{"formula": "hydroxylated α-Al2O3(0001), with 15.3 bridging OH per nm²", "case": "C atom (bonded to 3 H and O; one of 3 alike) of intact adsorbed Al(OMe)3, coverage 0.73 per nm²", "xc": "PBEsol ΔSCF on r²SCAN+rVV10 geometries", "remark": "its lab check passed, but had no case like this", "C 1s core ionization energy (relative to the vacuum level of the surface with no adsorbate, calibrated using one experimental peak) [eV]": 290.97}
{"formula": "hydroxylated monoclinic HfO2 (-111) facet with 2.3 terminal OH and 2.3 μ-OH groups per nm²", "case": "C atom (in C10H14IrO4; bonded to O and 2 C; one of 4 alike) of the adsorbed product of the step O-H* + Ir(acac)3 → O-Ir(acac)2* + Hacac, surface concentration Γ = 0.76 nm⁻²", "xc": "PBEsol ΔSCF on r²SCAN+rVV10 geometries", "remark": "its lab check passed, but had no case like this; the product may have lower forms; less sure, as electrons probably drifted into a level that the hole pulls down", "C 1s core ionization energy (relative to the vacuum level of the surface with no adsorbate, calibrated using one experimental peak) [eV]": 291.50}
{"formula": "α-cristobalite SiO2(101) slab terminated by 2.4 Me3SiO and 2.4 OH groups per nm² of surface", "case": "C atom (in a molecule with no bond to the surface; bonded to 2 O and C) of intact adsorbed EtCOOH, surface concentration Γ = 0.61 nm⁻²", "xc": "HSE06 ΔSCF on r²SCAN+rVV10 geometries", "remark": "its lab check passed, but had no case like this; one of several forms of this termination; at best metastable, as a reacted form is lower; less sure, as electrons probably drifted into a level that the hole pulls down", "C 1s core ionization energy (relative to the vacuum level of the surface with no adsorbate, calibrated using one experimental peak) [eV]": 294.21}
{"formula": "(2×2)-O/Ru(0001) (0.25 ML, hcp hollow)", "case": "C atom (bonded to 2 H, N and C; C-N 1.40 Å, C-C 1.52 Å; one of 3 alike) of intact adsorbed Hf(NEt2)4, surface concentration Γ = 0.57 nm⁻²", "xc": "PBEsol ΔSCF on r²SCAN+rVV10 geometries", "remark": "its lab check passed, but had no case like this", "C 1s BE (vs. E_F, one-point calibration to experiment) [eV]": 285.13}
{"formula": "Si(100)-(2×1) with every dimer capped by one OH and one H, the OH groups aligned on one side of the row", "case": "C atom (in a molecule with no bond to the surface; bonded to 3 H and N; one of 2 alike) of intact adsorbed 1,3-dimethylimidazol-2-ylidene, surface concentration Γ = 0.85 nm⁻²", "xc": "r²SCAN ΔSCF on r²SCAN+rVV10 geometries", "remark": "the surface is metastable, as it has a lower form; at best metastable, as a reacted form is lower", "C 1s core ionization energy (relative to the vacuum level of the surface with no adsorbate, calibrated using one experimental peak) [eV]": 291.48}
{"formula": "β-Si3N4 (0001) facet functionalized with NH2 at 6.0/nm² and NH at 6.0/nm²", "case": "C atom (in a molecule with no bond to the surface; bonded to 3 C and Ru; one of 2 alike) of intact adsorbed Ru(EtCp)2, surface concentration Γ = 0.67 nm⁻²", "xc": "HSE06 ΔSCF on r²SCAN+rVV10 geometries", "remark": "its lab check passed, but had no case like this", "C 1s core ionization energy (relative to the vacuum level of the surface with no adsorbate, calibrated using one experimental peak) [eV]": 289.19}
{"formula": "clean (0001) surface of cobalt", "case": "C atom (bonded to 3 H, and to 2 Co of the surface) of intact adsorbed AlMe2Cl, surface concentration Γ = 1.19 nm⁻²", "xc": "RPBE ΔSCF on r²SCAN+rVV10 geometries", "remark": "its lab check passed, but had no case like this; partly dissociated, with a bond stretched by over 18%; at best metastable, as a reacted form is lower", "C 1s BE (vs. E_F, one-point calibration to experiment) [eV]": 284.05}
{"formula": "clean (110) surface of molybdenum", "case": "C atom (bonded to O and Co, and to 3 Mo of the surface; one of 2 alike) of intact adsorbed Co(CO)3(NO), surface concentration Γ = 0.89 nm⁻²", "xc": "r²SCAN ΔSCF on r²SCAN+rVV10 geometries", "remark": "its lab check passed, but had no case like this", "C 1s BE (vs. E_F, one-point calibration to experiment) [eV]": 284.72}